Simulation summary

## tetragonal C4H8I4Sn (space group P-421c)
HSE06+D3 results
calculated Eg: 4.2 eV